Task: estimate the ωB97M-V//ωB97X-D3(BJ) result for gaseous Mn(CF3)(CO)5 (name: pentacarbonyl(trifluoromethyl)manganese).
Answer: Mn 3d contribution to the orbital from which the electron is removed in vertical ionisation 77 %, O 2p contribution to the orbital from which the electron is removed in vertical ionisation 12 %, C 2p contribution to the orbital from which the electron is removed in vertical ionisation 8 % and rms radius of the hole orbital for vertical ionization 1.4 Å